Calculated properties

formula, case, theory, remark, result
hydroxylated (-111) face of monoclinic-phase HfO2 bearing 2.3 terminal and 2.3 bridging OH groups per square nanometer, "surface Hf atom (bonded to 6 O, and to Cl of the adsorbate; 2.0 Å below the adsorbate-free surface's top heavy atom; one of 3 alike) beside the adsorbed product of the step O-H* + MoOCl4 → O-MoOCl3* + HCl, θ = 0.76 nm⁻²", HSE06 ΔSCF on r2SCAN+rVV10 geometries, "its lab check passed, but had no case like this; its calibration, in a metal, may not carry over; the product may have lower forms; less sure for a transition metal in a compound", "core-level Hf 4f7/2 binding energy (from the vacuum level of the adsorbate-free surface, calibrated to one measured line) 21.56 eV"
OH-terminated α-cristobalite SiO2(101) bearing 4.9 single Si–OH groups per square nanometer, "Hf atom (in C8H21HfO4; bonded to 4 O, and to 2 O of the surface) of reacted Hf(OEt)4 (turned into C8H21HfO4 (with H from the slab, on O)), θ = 0.61 nm⁻²", r2SCAN ΔSCF on r2SCAN+rVV10 geometries, "its lab check passed, but had no case like this; its calibration, in a metal, may not carry over; other products may be lower; less sure for a transition metal in a compound", "core-level Hf 4f7/2 binding energy (from the vacuum level of the adsorbate-free surface, calibrated to one measured line) 21.39 eV"
"hydroxylated α-Al2O3(0001), with 15.3 bridging OH per nm²", "Hf atom (bonded to 4 O, and to O of the surface) of intact adsorbed Hf(OiPr)4, coverage 0.73 per nm²", PBEsol ΔSCF on r2SCAN+rVV10 geometries, "its lab check passed, but had no case like this; its calibration, in a metal, may not carry over; less sure for a transition metal in a compound", "core-level Hf 4f7/2 binding energy (from the vacuum level of the adsorbate-free surface, calibrated to one measured line) 20.41 eV"
bare Mo(110) surface, "Hf atom (in C11H13Hf; bonded to H and 11 C, and to 3 Mo of the surface) of reacted HfCp2Me2 (split into C11H13Hf (on Mo) and CH3 (on Mo)), θ = 0.89 nm⁻²", PBEsol ΔSCF on r2SCAN+rVV10 geometries, "its lab check passed, but had no case like this; its calibration, in a metal, may not carry over; other products may be lower; less sure for a transition metal in a compound", "core-level Hf 4f7/2 binding energy (from the Fermi level, calibrated to one measured line) 15.25 eV"